N vacancy near the interface of SiO2 on the polar faces of Al0.25Ga0.75N, 5.8-Å depth in Al0.25Ga0.75N relative to interface 2, (000-1) (N-polar) Al0.25Ga0.75N face adjoining SiO2, bonded to 2 Al plus 2 Ga atoms by r2SCAN meta-GGA (remark: one site in one model; a metastable level in HSE06; includes a wider rearrangement of the stack; the same calculation in HSE06 missed its lab check) → transition level above valence band of Al0.25Ga0.75N (+2/+1) 0.22 eV